DFT results

Within SevenNet-l3i5 (machine-learned potential), RbNa5H6 (P-62m) is found to have a heat of formation of -0.11 eV/atom.
Within optB88-vdW, Ba2 Mn1 O8 Re1 Sr1 (R3m, no. 160) is found to have a magnetic moment per atom of 0.31 Bohr magnetons per atom.